PdPt2Pb2 (R-3m) by DFT-HSE06 => bulk modulus B 108 GPa
BaAl2Se4 (I4/m) by MACE-MPA-0 (machine-learned potential) => bulk modulus B 22 GPa
Ag4SrP2 (R-3m) by DFT-PBEsol => bulk modulus B 78 GPa
TaPd2 (I4/mmm) by DFT-HSE06 => bulk modulus B 227 GPa
Li2TlGaSe4 (I-4) by DFT-PBEsol => bulk modulus B 34 GPa
Ti2Ru4RhAl3 (P4mm) by DFT-PBEsol => bulk modulus B 223 GPa
CuIn4AlTe8 (P-42m) by DFT-PBEsol => bulk modulus B 29 GPa
Ga5As4P (Imm2) by GFN1-xTB (tight binding) => bulk modulus B 59 GPa
Ni2CuAl (Pmmm) by PET-OMAD-S (machine-learned potential) => bulk modulus B 172 GPa
Zn2In (Cmcm) by DFT-HSE06 (remark: doubtful: the cell is unstable against strain in DFT) => bulk modulus B 56 GPa
Mg4PdAl (I422) by EAM (force field) => bulk modulus B 59 GPa
TiPd2Cu (I4/mmm) by DFT-PBEsol => bulk modulus B 193 GPa
InAl2PAs2 (Cm) by DFT-PBEsol => bulk modulus B 71 GPa
Mg3NBi (Pm-3m) by DFT-r2SCAN => bulk modulus B 82 GPa
Sc4TiVPt6 (C2/m) by PET-OMat-S (machine-learned potential) => bulk modulus B 142 GPa
Pt2CuZn (Pmmm) by DFT-PBEsol => bulk modulus B 214 GPa
HfZrLi2 (P4mm) by MACE-MPA-0 (machine-learned potential) => bulk modulus B 33 GPa
Zn3CdSSe2Te (P1) by PET-OMat-S (machine-learned potential) => bulk modulus B 51 GPa
BeZn2HgTe4 (P-42m) by DFT-PBEsol => bulk modulus B 50 GPa
La3BiAs2 (Immm) by DFT-PBEsol => bulk modulus B 64 GPa
HfV2Al4 (I4/mmm) by PET-OMAD-S (machine-learned potential) => bulk modulus B 123 GPa
RbAuSeS (Pmc21) by DFT-PBEsol => bulk modulus B 24 GPa
Nb2V3Al (R-3m) by DFT-PBEsol => bulk modulus B 183 GPa
SrLu2Se4 (Fd-3m) by DFT-PBEsol => bulk modulus B 52 GPa
TiAuZn2 (P4/mmm) by SevenNet-0 (machine-learned potential) => bulk modulus B 133 GPa
Mo4IrPt3 (Amm2) by PET-OMat-S (machine-learned potential) => bulk modulus B 269 GPa
HfPdGe2 (P4/mmm) by SevenNet-0 (machine-learned potential) => bulk modulus B 114 GPa
Rb2NaAuO (P4/mmm) by DFT-PBEsol => bulk modulus B 22 GPa
HfPd2Si (P63/mmc) by DFT-PBEsol => bulk modulus B 187 GPa
TiPt2 (Cmcm) by MACE-MPA-0 (machine-learned potential) => bulk modulus B 197 GPa
Mg2NiAu (Fm-3m) by DFT-PBEsol => bulk modulus B 97 GPa
Li2TlRhO4 (P2/m) by SevenNet-0 (machine-learned potential) => bulk modulus B 100 GPa